Simulation summary

Formula & Space group & Case & Functional & Remark & Highest Γ-point phonon frequency [cm-1] \\
\hline
K3GeSe3 & C2/m & -1.2% biaxial strain in the (010) plane & DFT-PBEsol & without LO-TO splitting & 294 \\